{"formula": "clean Cu(111)", "case": "surface Cu atom (bonded to 9 Cu, and to Si of the adsorbate; level with the adsorbate-free surface's top heavy atom; Cu-Cu 2.47 to 2.57 Å, Cu-adsorbate Si 2.27 Å) beside reacted SiHCl3 (split into Cl2HSi (on Cu) and Cl (on Cu)), coverage 1.14 per nm²", "xc": "r2SCAN ΔSCF on r2SCAN+rVV10 geometries", "remark": "its lab check passed, but had no case like this; other products may be lower", "Cu 2p3/2 binding energy (referenced to the Fermi level, calibrated to one measured line) [eV]": 933.11, "ΔE_B(Cu 2p3/2) relative to the substrate line [eV]": 0.31, "initial-state component of the Cu 2p3/2 binding energy shift with respect to the substrate line [eV]": 0.44, "Cu 2p3/2 core-level shift from the substrate line (final-state part only) [eV]": -0.13}